Computed values

Hf4AuZn3 (Pmm2), Zr substituting for Hf (next to 2 Au, 6 Hf and 5 Zn), 1 in 16 by r2SCAN → average DOS within approximately ±0.4 eV of the Fermi level 0.790 states/eV per atom
berndtite (stannic sulfide) (P-3m1), 2D form, 5 layers by r2SCAN+rVV10 → hole effective mass (harmonic mean over directions) 2.693 m0